First-principles data

anisotropic Eliashberg theory in PBEsol predicts that Sc6Rh7Al16 [Fm-3m] has a superconducting transition temperature from anisotropic Eliashberg theory of 4.9 K.
anisotropic Eliashberg theory in PBEsol predicts that antiperovskite Cr3GaN [Pm-3m] has a superconducting transition temperature from anisotropic Eliashberg theory of 4.1 K.